DFT results

Formula & Space group & Case & Theory & Remark & Electron effective mass m* [m0] \\
\hline
ScAgHfS$_4$ & Imma, #74 & - & DFT-LDA & - & 0.25 \\
BaSrIn$_4$O$_8$ & P1, #1 & - & DFT (PBEsol) & - & 0.25 \\
BaPbSn$_2$O$_6$ & Pmm2, #25 & -3% isotropic strain within the (010) plane & TPSS & - & 0.26 \\
Na$_5$CuO$_2$Te & P4/mmm, #123 & - & r2SCAN meta-GGA & doubtful: the cell may not be fully relaxed & 0.63 \\
C32H26P2O4 & P-1 & - & vdW-DF3-opt2 & - & 1.83 \\
PbZn5Se6 & P3m1 & - & DFT-LDA & - & 0.81 \\
Rb2SnBrI3 & I4mm & - & r2SCAN meta-GGA & - & 0.17 \\
CO$_2$ & P4$_2$/mnm, #136 & under 8 GPa pressure & r2SCAN+D3(BJ) & - & 0.94 \\